We ran rev-vdW-DF2//r²SCAN+rVV10 on the surface formed by adsorbing 1.1 HF per nm² on hydroxylated MgO(111) with 13.1 bridging OH groups per nm² (simulation cell with a 0.92 nm² cross-section parallel to the surface) (remark: a rebuilt layer, which a real surface needn't reach) and found that its ΔV_vac relative to the unmodified surface, referenced to the bulk-like potential in the slab interior is 0.44 eV.

We ran r²SCAN+rVV10 on AlN(10-10), with one NH2 on each top Al and one H on each top N, after adsorbing 2.2 HF per nm² (simulation cell with a 0.93 nm² cross-section parallel to the surface) and found that its ΔV_vac relative to the unmodified surface, referenced to the bulk-like potential in the slab interior is 0.24 eV.

We ran HSE06//r²SCAN+rVV10 on fluorinated monoclinic ZrO2(001), with 7.5 bridging F per nm², after adsorbing 5.6 HF per nm² (1.07 nm² cell) (remark: a rebuilt layer, which a real surface needn't reach) and found that its ΔV_vac relative to the unmodified surface, referenced to the bulk-like potential in the slab interior is -0.02 eV.

When Si(110):H, one H on each top Si atom, after substituting F for 9.6 H per nm² (simulation cell with a 1.25 nm² cross-section parallel to the surface) is calculated with r²SCAN+rVV10 (remark: this method missed its lab check on level shifts), the ΔV_vac relative to the unmodified surface, referenced to the bulk-like potential in the slab interior is 1.73 eV.

When NH2/NH-bearing a-Si3N4 + 5.2 HCl(ads)/nm² in a rearranged geometry (simulation cell with a 1.16 nm² cross-section parallel to the surface) is calculated with rev-vdW-DF2//r²SCAN+rVV10 (remark: a rebuilt layer, which a real surface needn't reach; one patch of a glass that a learned potential made), the ΔV_vac relative to the unmodified surface, referenced to the bulk-like potential in the slab interior is 0.63 eV.

We ran rev-vdW-DF2//r²SCAN+rVV10 on 4H-SiC(0001), with one H on each top Si atom, after adsorbing 6.1 HF per nm² (simulation cell with a 0.98 nm² cross-section parallel to the surface) (remark: a rebuilt layer, which a real surface needn't reach; on the hexagonally stacked one of this polytype's two terraces; r2SCAN+rVV10 missed its lab check on level shifts) and found that its ΔV_vac relative to the unmodified surface, referenced to the bulk-like potential in the slab interior is 0.69 eV.

We ran rev-vdW-DF2//r²SCAN+rVV10 on HBr adsorbed on clean Ge(100)-p(2×2) with tilted dimers, 0.8 molecules nm⁻² (simulation cell with a 1.28 nm² cross-section parallel to the surface) (remark: r2SCAN+rVV10 missed its lab check on level shifts) and found that its ΔV_vac relative to the unmodified surface, referenced to the bulk-like potential in the slab interior is 0.26 eV.

When the F-capped α-cristobalite SiO2 (101) facet (4.9 F per nm²) further modified by swapping out single O atoms for 2 F each at a density of 3.7 swaps per nm² (simulation cell with a 1.63 nm² cross-section parallel to the surface) is calculated with rev-vdW-DF2//r²SCAN+rVV10, the ΔV_vac relative to the unmodified surface, referenced to the bulk-like potential in the slab interior is 0.12 eV.